First-principles data

Formula & Case & Method & Remark & Result \\
\hline
reaction MoO(PhEt)* → MoO* + PhEt* on Mo(111) & PhEt: ethylbenzene & harmonic transition-state theory on rev-vdW-DF2 & this method missed its lab check on barriers & log10 of the forward rate constant in s⁻¹ (200 °C) 5.1; log10 of the forward rate constant in s⁻¹ (300 °C) 6.5; log10 of the forward rate constant in s⁻¹ (400 °C) 7.5; log10 of the backward rate constant in s⁻¹ (300 °C, per site at unit coverages) 8.6 \\
the reaction MoCl5* + H* → MoCl4* + HCl* on Si-terminated tetragonal MoSi2(112) precovered with 7.3 H per nm² & 1.24 nm² cell & harmonic transition-state theory on rev-vdW-DF2 & this method missed its lab check on clean surfaces' barriers; the layer rearranges into a higher form than its reference, and a lower one may exist; it may split as it lands; the surface itself rearranges; the barrier may be too low, as DFT didn't follow the whole path; DFT didn't follow the whole path; may be too fast, as any rise to the separated fragments isn't counted & log10 of the forward rate constant in s⁻¹ (200 °C, per site at unit coverages) -7.3; log10 of the forward rate constant in s⁻¹ (300 °C, per site at unit coverages) -3.8; log10 of the forward rate constant in s⁻¹ (400 °C, per site at unit coverages) -1.3 \\
the reaction MoH(NH2)Cp2* → Mo(NH2)Cp2* + H* on Mo/N-terminated β-Mo2N(001) & - & harmonic transition-state theory on r²SCAN+rVV10//rev-vdW-DF2 & the same calculation in rev-vdW-DF2 missed its lab check on barriers & log10 of the forward rate constant in s⁻¹ (200 °C) 8.7; log10 of the forward rate constant in s⁻¹ (300 °C) 9.5; log10 of the forward rate constant in s⁻¹ (400 °C) 10.0; log10 of the backward rate constant in s⁻¹ (300 °C, per site at unit coverages) 10.2 \\
fragmentation of an adsorbed star-shaped C4 cluster into adsorbed CCC and a carbon adatom on silicon-terminated NiSi2(111) & star-C4: three bare carbon atoms around a fourth & harmonic transition-state theory on RPBE//rev-vdW-DF2 & the surface itself rearranges; the barrier may be far too high, as the path may not begin at the reactant's lowest pose & log10 of the forward rate constant in s⁻¹ (200 °C) 7.9; log10 of the forward rate constant in s⁻¹ (300 °C) 8.9; log10 of the forward rate constant in s⁻¹ (400 °C) 9.7; log10 of the backward rate constant in s⁻¹ (300 °C, per site at unit coverages) -1.2 \\
the reaction CCHCHCHCHO* + O* → CCHCHCHCO* + OH* on Ni(111) & - & harmonic transition-state theory on optB88-vdW//rev-vdW-DF2 & the same calculation in rev-vdW-DF2 missed its lab check on barriers & log10 of the forward rate constant in s⁻¹ (200 °C, per site at unit coverages) -1.3; log10 of the forward rate constant in s⁻¹ (300 °C, per site at unit coverages) 1.3; log10 of the forward rate constant in s⁻¹ (400 °C, per site at unit coverages) 3.2; log10 of the backward rate constant in s⁻¹ (300 °C, per site at unit coverages) 0.4 \\
CH3CH2CH2* → CH3CH2CH* + H* on the N-terminated ε-TaN(10-11) surface & - & harmonic transition-state theory on rev-vdW-DF2 & this method missed its lab check on barriers & log10 of the forward rate constant in s⁻¹ (200 °C) 5.8; log10 of the forward rate constant in s⁻¹ (300 °C) 7.1; log10 of the forward rate constant in s⁻¹ (400 °C) 8.0; log10 of the backward rate constant in s⁻¹ (300 °C, per site at unit coverages) 1.2 \\
reaction Rh(hfac)* + O* → Rh(CF3C(O)CC(CF3)O)* + OH* on Rh(111) & hfac: hexafluoroacetylacetonate & harmonic transition-state theory on RPBE//rev-vdW-DF2 & - & log10 of the forward rate constant in s⁻¹ (200 °C, per site at unit coverages) -6.5; log10 of the forward rate constant in s⁻¹ (300 °C, per site at unit coverages) -3.1; log10 of the forward rate constant in s⁻¹ (400 °C, per site at unit coverages) -0.7; log10 of the backward rate constant in s⁻¹ (300 °C, per site at unit coverages) -0.3 \\
loss of one H atom from adsorbed C2H2 to the Ir(111) surface, leaving CHC* and H* & - & harmonic transition-state theory on r²SCAN+rVV10//rev-vdW-DF2 & the same calculation in rev-vdW-DF2 missed its lab check on barriers & log10 of the forward rate constant in s⁻¹ (200 °C) 1.5; log10 of the forward rate constant in s⁻¹ (300 °C) 3.6; log10 of the forward rate constant in s⁻¹ (400 °C) 5.2; log10 of the backward rate constant in s⁻¹ (300 °C, per site at unit coverages) 6.0; log10 of the reaction probability per collision from the gas (300 °C) 0.0 \\